Simulation summary

When (HF)2(HBr)(NH2F) is calculated with counterpoise-corrected MP2/CBS with CCSD(T) correction for pairs, the percentage of the interaction energy beyond two-body terms is 31.8 % and the lowest monomer removal energy is 35.5 kJ/mol.